First-principles data

When the Σ13 [001](510) symmetrical tilt grain boundary in fcc iridium is calculated with r2SCAN + Landauer transport (remark: this method missed its lab check; may not be converged), the RA is 0.552 fΩ m², the 1 − T̄ (T̄ = mean electron transmission probability) is 52.9 % and the ballistic Landauer conductance per unit area is 0.9571 ×10¹⁵ S/m².